[the study of doping limits (r2SCAN, against HSE06's band edges)] B₆Mg₄O₁₃ (space group I4̄3m): p-type doping limit relative to the valence band maximum = 1.22 eV, n-type doping limit below the conduction band minimum = 0.96 eV